Calculated properties

Task: estimate the r2SCAN+rVV10 result for m-phase HfO2 (P21/c) containing scandium at 6.25% and molybdenum at 3.12% of all cations (σ = 0, single SQS configuration, Hf29Sc2MoO64).
Answer: effective coordination of Sc atoms 6.4, average bond length of Sc 2.141 Å, effective coordination of Hf atoms 6.7, average bond length of Hf 2.124 Å, effective coordination of Mo atoms 6.0 and average bond length of Mo 1.955 Å